Calculated properties

Within r2SCAN meta-GGA, Ta₄NbN₅ (P-6m2) is found to have a DOS within ~0.2 eV of EF of 0.030 states/eV per atom. Within DFT (PBEsol), Hf₂ScN (P6₃/mmc) is found to have a DOS within ~0.2 eV of EF of 1.034 states/eV per atom. Cr₂Co (Fd-3m) (-0.5% biaxial strain in the (111) plane) was studied in HSE06 hybrid DFT (remark: doubtful: the average over energy may be far from the value at the Fermi level itself, and can even change the other way), where its DOS within ~0.2 eV of EF equals 0.476 states/eV per atom. Within DFT (PBEsol), WRu₂Ir (P4/mmm) is found to have a DOS within ~0.2 eV of EF of 0.687 states/eV per atom, an average vF of 4.958 10⁵ m/s, a Voigt–Reuss–Hill shear modulus of 202.9 GPa, a VRH Young's modulus of 511.7 GPa, a second-order elastic constant C11 of 531.8 GPa and a second-order elastic constant C12 of 272.9 GPa. Within r2SCAN+SOC, Y₅SbP₄ (Immm) is found to have a DOS within ~0.2 eV of EF of 0.098 states/eV per atom. Within HISS+SOC, Hf₄ZnAlN₂ (P-6m2) is found to have a DOS within ~0.2 eV of EF of 0.220 states/eV per atom. Within rev-vdW-DF2, HgSn₂Se₂Te (P3m1) is found to have a DOS within ~0.2 eV of EF of 0.286 states/eV per atom. TiNb2CN2 (Amm2) was studied in r2SCAN meta-GGA, where its DOS within ~0.2 eV of EF equals 0.682 states/eV per atom, its direction-averaged Drude plasma frequency equals 3.994 eV and its direction-averaged ρλ equals 10.41 10⁻¹⁶ Ω m². Mn₂Fe₇ (P-31m) was studied in DFT-LDA (remark: not the ground state; doubtful), where its DOS within ~0.2 eV of EF equals 1.659 states/eV per atom. HfTi₂Sn (Pmmm) was studied in DFT-LDA, where its DOS within ~0.2 eV of EF equals 1.090 states/eV per atom and its average vF equals 2.707 10⁵ m/s. dhcp Pd was studied in WC (remark: doubtful), where its DOS within ~0.2 eV of EF equals 2.175 states/eV per atom. NbW₃ (Immm) was studied in AM05+SOC, where its DOS within ~0.2 eV of EF equals 0.373 states/eV per atom and its average vF equals 7.570 10⁵ m/s. Within r2SCAN meta-GGA, ScCoPdIn (F-43m) is found to have a DOS within ~0.2 eV of EF of 0.344 states/eV per atom, an average vF of 5.733 10⁵ m/s, a spin polarization around the Fermi energy of 29.52 % and a largest local magnetic moment (spin contribution) of 1.566 μ_B. Within HSE06 hybrid DFT, C49-TiSi₂ (+2% biaxial strain in the (100) plane) is found to have a DOS within ~0.2 eV of EF of 0.193 states/eV per atom, an energy relative to the unstrained structure of 10.06 meV per atom and an avg. in-plane stress (+ = tension) of 5.560 GPa. PtPdIn (C2/m) was studied in r2SCAN meta-GGA, where its DOS within ~0.2 eV of EF equals 0.303 states/eV per atom. Within DFT (PBEsol), Y₂Au₃Zn (R-3m) is found to have a DOS within ~0.2 eV of EF of 0.693 states/eV per atom, a Voigt–Reuss–Hill shear modulus of 35.49 GPa, a VRH Young's modulus of 96.09 GPa, a second-order elastic constant C11 of 152.7 GPa, a second-order elastic constant C12 of 82.88 GPa and a second-order elastic constant C13 of 83.99 GPa. VNbC₂ (Pmm2) was studied in r2SCAN+rVV10, where its DOS within ~0.2 eV of EF equals 0.895 states/eV per atom and its average vF equals 2.681 10⁵ m/s. Within r2SCAN+D3(BJ), HfMoS₄ (R3m) is found to have a DOS within ~0.2 eV of EF of 0.198 states/eV per atom. Within r2SCAN meta-GGA, LaCuSb (P-6m2) is found to have a DOS within ~0.2 eV of EF of 0.719 states/eV per atom, an average vF of 3.279 10⁵ m/s, a direction-averaged Drude plasma frequency of 3.185 eV, an in-plane Drude plasma frequency of 3.337 eV, a c-axis unscreened plasma energy of 2.858 eV and a direction-averaged ρλ of 18.51 10⁻¹⁶ Ω m². Within MS-B86bl, TaMoAu₂ (Cmmm) (on the lattice of TaMoIr2) is found to have a DOS within ~0.2 eV of EF of 0.867 states/eV per atom and an average vF of 3.766 10⁵ m/s. Within HSE06 hybrid DFT, Ta₂NbWRu₂ (Cmmm) (at 5 GPa) is found to have a DOS within ~0.2 eV of EF of 0.372 states/eV per atom. SmSb₂O₄Br (P4/mmm) was studied in HSE06 hybrid DFT, where its DOS within ~0.2 eV of EF equals 0.298 states/eV per atom, its spin polarization around the Fermi energy equals 97.97 % and its largest local magnetic moment (spin contribution) equals 4.971 μ_B. Tl₄SbPBi₂ (I-4) (on the lattice of In4SbPBi2) was studied in DFT (PBEsol), where its DOS within ~0.2 eV of EF equals 0.145 states/eV per atom. CaAuPtGe₂ (I-4m2) was studied in r2SCAN meta-GGA, where its DOS within ~0.2 eV of EF equals 0.401 states/eV per atom, its direction-averaged Drude plasma frequency equals 5.671 eV, its in-plane Drude plasma frequency equals 5.513 eV, its c-axis unscreened plasma energy equals 5.974 eV, its direction-averaged ρλ equals 12.52 10⁻¹⁶ Ω m² and its basal-plane ρλ equals 12.43 10⁻¹⁶ Ω m².